Computed values

| crystal | symmetry | case | method | remark | work function [eV] |
|---|---|---|---|---|---|
| orthorhombic Al2AuZr | Cmcm, orthorhombic | (010) face, film 15.3 angstroms in thickness | AM05 | - | 3.4 |
| tetragonal Al2Cu2Ag | P4/mbm, tetragonal | (100) face, film 7.1 angstroms in thickness | HSE06 | - | 4.5 |
| tetragonal AlGa3La | I4mm, tetragonal | (100) face, film 9.0 angstroms in thickness | HSE06 | - | 3.8 |
| hexagonal Bi2In6Co | P-62m, hexagonal | (10-10) face, film 6.9 angstroms in thickness | PBEsol | - | 4.2 |
| tetragonal TaTi2Ge | P4/mmm, tetragonal | (110) face, film 4.7 angstroms in thickness | r²SCAN | - | 4.6 |
| CoSn | P63/mmc | (10-10) surface, 13.3 Å film | v2-sregTM | - | 4.3 |
| orthorhombic Zn6NbTi5 | Immm, orthorhombic | (001) face, film 17.8 angstroms in thickness | PBEsol | - | 4.1 |
| hexagonal ordered YAs0.5Sb0.5 | P63/mmc, hexagonal | (11-20) face, film 10.4 angstroms in thickness | mBEEF | - | 4.0 |
| Au2Ag3Zn6 | C2/m | (100) surface, 12.5 Å film | WC | doubtful | 4.3 |
| tetragonal RuMg3 | I4/mmm, tetragonal | (100) face, film 8.2 angstroms in thickness | HISS | - | 3.4 |
| tetragonal Al2MnCr | P4mm, tetragonal | (110) face, film 10.2 angstroms in thickness | vdW-DF | - | 4.3 |
| Ta2NbIn2Se6 | R32 | (10-11) surface, 15.2 Å film | PBEsol | - | 4.2 |
| Hf2ZrRhAu2Al3 | Amm2 | (010) surface, 17.4 Å film | HSE06 | - | 3.7 |
| hexagonal FeMnSi | P-62m, hexagonal | (10-10) face, film 21.8 angstroms in thickness | HSEsol | doubtful | 4.4 |
| CoC4N2H4Cl2 | - | sheet | LDA | - | 4.9 |
| RuNi3Cu2 | P3m1 | (11-20) surface, 5.1 Å film | HISS | doubtful | 4.2 |
| hexagonal CuSrGe | P63/mmc, hexagonal | (11-20) face, film 8.3 angstroms in thickness | r2SCAN+SOC | - | 3.5 |
| PdHg | P213 | (110) surface, 11.0 Å film | r2SCAN+SOC | - | 4.6 |
| monoclinic MoSc5N6 | C2/m, monoclinic | (010) face, film 9.3 angstroms in thickness | r²SCAN | - | 2.5 |
| YRhBi2 | P4/nmm | (100) surface, 11.3 Å film | HSE06 | - | 4.0 |
| orthorhombic WYN2 | Pnma, orthorhombic | (001) face, film 10.4 angstroms in thickness | BEEF-vdW | - | 4.5 |
| tetragonal NiRhLaP2 | P4/nmm, tetragonal | (100) face, film 10.2 angstroms in thickness | r2SCAN+rVV10 | - | 3.9 |
| tetragonal CuTlF3 | I4/mcm, tetragonal | (100) face, film 5.9 angstroms in thickness | LDA | - | 6.6 |
| orthorhombic Ni2Fe | Cmcm, orthorhombic | (001) face, film 7.0 angstroms in thickness | HSE06 | doubtful: the cells may be in different spin or electronic states, so their differences needn't come from the stated change | 4.3 |
| Ni3Sn2Sb | Cmcm | (110) surface, 11.8 Å film | r2SCAN+rVV10 | - | 4.7 |
| Y5P4S | - | (100) film, about 9 Å thick ({310} on the underlying cubic axes) | HSE03 | - | 3.4 |
| orthorhombic GaPdMg | Pnma, orthorhombic | (010) face, film 6.3 angstroms in thickness | r²SCAN | - | 4.1 |
| hexagonal Pt3Fe | P63/mmc, hexagonal | (10-10) face, film 9.5 angstroms in thickness | TASK | - | 5.0 |
| tetragonal HfSc2P2 | P4/mbm, tetragonal | (100) face, film 13.8 angstroms in thickness | HSE06 | - | 3.9 |
| rhombohedral Pd3IrAs8 | R-3, rhombohedral | (0001) face, film 10.4 angstroms in thickness | PBEsol | - | 4.8 |
| PdAg3 | P63/mmc | (10-11) surface, 10.1 Å film | PBEsol | - | 4.6 |
| trigonal Y3PSe2 | P-3m1, trigonal | (10-10) face, film 13.8 angstroms in thickness | HSE06 | - | 3.4 |